Computed values

## first transition state in the aqueous cleavage of the Si-Si bond of Si(SiH3)(OH)2-SiH3 (a cluster model of silicon) by HO2⁻ (keeping its O-O bond), 3 further explicit waters, etchant at 1 mol/L, associative path; at this point: Si-O forms
ωB97M-V/SMD//B3LYP-D4 results
Wiberg bond index (WBI) for the Si-Si bond to the departing group: 0.92
IAO charge on the central Si atom: 1.10 e
leaving-silicon IAO charge: 0.31 e
forming-bond Si–O Wiberg index: 0.20